Co$_{3}$PtCu$_{3}$ in R3m, no. 160 | WC | net magnetic moment μ: 0.73 μ_B/atom
LaNi$_{4}$Ag in F-43m, no. 216, on the lattice of LaPt4Ag | LDA | net magnetic moment μ: 0.08 μ_B/atom
BaVMnP$_{2}$ in I-4m2, no. 119 | r²SCAN (remark: doubtful: the cells may be in different spin or electronic states, so their differences needn't come from the stated change) | net magnetic moment μ: 0.86 μ_B/atom
CaGdIrPt in Amm2, no. 38 | PBE0 | net magnetic moment μ: 1.75 μ_B/atom
RbCrVCl6 in P-31c, +1% biaxial strain in the (0001) plane | r²SCAN | net magnetic moment μ: 0.67 μ_B/atom
Co3GeTe4 in I-42m | r²SCAN | net magnetic moment μ: 0.88 μ_B/atom
Cu$_{2}$CoSiSe$_{4}$ in Pmn2$_{1}$, no. 31 | GGA-PBEsol (remark: not the ground state) | net magnetic moment μ: 0.35 μ_B/atom
BaCr$_{2}$O$_{5}$ in Pmmn, no. 59, +4.5% uniaxial strain along [001], other dimensions held | LDA | net magnetic moment μ: 0.00 μ_B/atom
IrCo$_{4}$Ni$_{2}$ in R3m, no. 160, -2% biaxial strain in the (0001) plane | GGA-PBEsol | net magnetic moment μ: 1.11 μ_B/atom
Co9AgCu2 in P-1, P-1 order with 67% unlike pairs | r²SCAN | net magnetic moment μ: 1.41 μ_B/atom
LaMnSiN in P4/nmm, no. 129, spins ferromagnetic | LDA | net magnetic moment μ: 0.29 μ_B/atom
V$_{3}$NiO$_{8}$ in Cm, no. 8 | HSE06 | net magnetic moment μ: 0.25 μ_B/atom
LaVO$_{3}$ in Imma, no. 74 | r²SCAN | net magnetic moment μ: 0.00 μ_B/atom
Co$_{7}$Sn in Fm-3m, no. 225 | OFR2 | net magnetic moment μ: 1.30 μ_B/atom
TiTaFePt in F-43m, no. 216, on the lattice of TiTaFeCo | r²SCAN | net magnetic moment μ: 0.38 μ_B/atom
Li2YbGdF8 in I-4 | r²SCAN0 (remark: 4f moments left out) | net magnetic moment μ: 0.58 μ_B/atom
Sr$_{8}$Ir$_{4}$CoPt$_{3}$ in R3m, no. 160 | PBEsol+SOC | net magnetic moment μ: 0.12 μ_B/atom
Mn2Ga2S5 in P-3m1, spins ferromagnetic | M06-SX | net magnetic moment μ: 1.11 μ_B/atom
Ti$_{2}$FeIr$_{2}$CuGa$_{2}$ in P-4m2, no. 115, -1.5% biaxial strain in the (001) plane, other dimensions held | AM05 | net magnetic moment μ: 0.03 μ_B/atom
Zr$_{3}$Co$_{3}$Zn$_{2}$Hg in Amm2, no. 38 | HISS | net magnetic moment μ: 0.41 μ_B/atom
Ru4IrCo in P3m1, -2.4% uniaxial strain along [11-20] | PBEsol+SOC | net magnetic moment μ: 0.20 μ_B/atom
MnZnF$_{4}$ in P1, no. 1 | GGA-PBEsol (remark: not the ground state) | net magnetic moment μ: 0.83 μ_B/atom
Fe$_{2}$ZnSi in P4/mmm, no. 123, +4.5% uniaxial strain along [001], other dimensions held | GGA-PBEsol | net magnetic moment μ: 0.36 μ_B/atom
MnAl$_{2}$TiO$_{6}$ in R3, no. 146, +1% biaxial strain in the (0001) plane | LC-ωPBE (remark: not the ground state) | net magnetic moment μ: 0.50 μ_B/atom
Co$_{2}$PtMn in Pmmm, no. 47 | GGA-PBEsol | net magnetic moment μ: 0.00 μ_B/atom
IrCo3 in Imm2 | OFR2 | net magnetic moment μ: 1.32 μ_B/atom
CoPtPdCu in P4mm, no. 99, spins up-up-down | OFR2 | net magnetic moment μ: 0.20 μ_B/atom
Mg2Mn2S3Se in Cm, +3% uniaxial strain along [001], other dimensions held | MS2 | net magnetic moment μ: 0.00 μ_B/atom
NdAlSi$_{2}$ in P-3m1, no. 164 | GGA-PBEsol | net magnetic moment μ: 0.85 μ_B/atom
Sc$_{3}$Co$_{2}$Zn in P4/mmm, no. 123 | GGA-PBEsol | net magnetic moment μ: 0.05 μ_B/atom
Co$_{4}$Ni$_{3}$Ga in I4/mmm, no. 139, on the lattice of Pt4Ni3Ga | LDA | net magnetic moment μ: 1.01 μ_B/atom
Li$_{2}$ReCl$_{6}$ in P-31m, no. 162, on the lattice of Li2ReBr6 | PBEsol+SOC | net magnetic moment μ: 0.32 μ_B/atom